Within r2SCAN, a SnRh₃(221) slab (space group Pm3̄m, No. 221) is found to have a work function φ of 4.57 eV.
The (113) surface of Sr2Fe3CuAs4 (space group P42/mcm) was studied in r2SCAN, where its work function φ equals 3.80 eV.
a Ga₂₄Au₉La₄(001) slab (space group C2/m, No. 12) was studied in PBEsol, where its work function φ equals 4.44 eV.
A (211)-oriented surface of Fe₃Si (triiron silicide) (space group Pm3̄m, No. 221) was studied in r2SCAN, where its work function φ equals 4.54 eV.
Within r2SCAN, an Au₂Hf₃N₂(0001) slab (space group R3̄m, No. 166) is found to have a work function φ of 4.29 eV.
Within r2SCAN, an Ir₂Ge₅(100) slab (space group C2/c, No. 15) is found to have a work function φ of 4.64 eV.
Within r2SCAN, the (10-13) surface of La2NS (space group P63/mmc) is found to have a work function φ of 2.49 eV.
a BiAgPd(101̄2) slab (space group P6₃/mmc, No. 194) was studied in r2SCAN+rVV10, where its work function φ equals 4.27 eV.
a NiCaSi₂(111) slab (space group Cmcm, No. 63) (treated as non-magnetic) was studied in r2SCAN, where its work function φ equals 4.14 eV.
a C15 Laves phase Pd₂Ba(331) slab was studied in r2SCAN, where its work function φ equals 2.65 eV.
Within r2SCAN, an Al₂Rh(111) slab (space group Fm3̄m, No. 225) is found to have a work function φ of 4.23 eV.
a Nb₆O(103) slab (space group Fddd, No. 70) was studied in PBEsol, where its work function φ equals 4.49 eV.
a PtHo₂(011) slab (space group Pnma, No. 62) was studied in PBEsol, where its work function φ equals 2.95 eV.
Within r2SCAN, a Ni₃La₂(010) slab (space group Cmcm, No. 63) is found to have a work function φ of 2.35 eV.
a Sn₂Rh₂Mg(112̄0) slab (space group P3̄m1, No. 164) was studied in r2SCAN, where its work function φ equals 4.32 eV.
a MoV(310) slab (space group Pm3̄m, No. 221) was studied in PBEsol, where its work function φ equals 3.96 eV.
Within r2SCAN, a Ru₅WSc₄(210) slab (space group P4/m, No. 83) is found to have a work function φ of 3.56 eV.
Within r2SCAN, a Ti₃O(010) slab (space group Cmmm, No. 65) is found to have a work function φ of 3.99 eV.
As measured, CrB2 (P6/mmm) has a work function of 3.18 eV. Within r2SCAN, the (11-20) surface of CrB2 (space group R-3m) is found to have a work function φ of 3.24 eV.
a Rh₂Ge₃Te₃(001) slab (space group P1̄, No. 2) was studied in r2SCAN+rVV10, where its work function φ equals 4.56 eV.
Within r2SCAN, an IrRuFeGe(110) slab (space group F4̄3m, No. 216) is found to have a work function φ of 4.87 eV.
Within r2SCAN, the (10-17) surface of Ga4Ti7O16 (space group R-3m) is found to have a work function φ of 4.68 eV.
The (01-11) surface of MgPt2Al2 (space group P-3m1) was studied in r2SCAN, where its work function φ equals 4.04 eV.
The (130) surface of Y2AcSe4 (space group Cmcm) was studied in r2SCAN, where its work function φ equals 2.54 eV.